Computed values

Si(100)-(2×1):H with one H per dimer Si atom, recoil ejection of H from the surface, topmost H, bonded to 1 surface Si atom, initial velocity along the outward normal, 1.18 nm² supercell, T = 0 K | r2SCAN molecular dynamics (remark: this method missed its lab check on differences between elements' cohesive energies) | threshold recoil energy: 3.62 eV | ratio of the threshold recoil energy to the frozen-atom removal energy: 1.03
H-passivated Si0.5Ge0.5(100)-2×1 (one H on every dimer atom) after an uptake of 4.9 HF/nm², recoil ejection of F from the surface, topmost F, bonded to 1 surface Si atom, initial velocity along the outward normal, 1.22 nm² supercell, T = 0 K | r2SCAN molecular dynamics (remark: not checked against measurements) | threshold recoil energy: 7.72 eV | ratio of the threshold recoil energy to the frozen-atom removal energy: 1.15
clean monoclinic HfO2(-111) surface, recoil ejection of Hf from the surface, Hf knocked outward at 0° to the surface normal, starting 0.91 Å below the highest atom, 6 Hf-O bonds to the substrate, 1.31 nm² supercell at 0 K | r2SCAN molecular dynamics (remark: not checked against measurements; may be off, as the trajectory didn't conserve energy well; it probably has to squeeze past another atom) | threshold recoil energy (at which the Hf leaves as HfO2): 16.9 eV
rearranged form of amorphous SiO2 with OH, recoil ejection of H from the surface, topmost H, bonded to 1 surface O atom, initial velocity along the outward normal, 1.45 nm² supercell, T = 0 K | r2SCAN molecular dynamics (remark: not checked against measurements; a learned potential made the glass) | threshold recoil energy: 6.88 eV | ratio of the threshold recoil energy to the frozen-atom removal energy: 1.25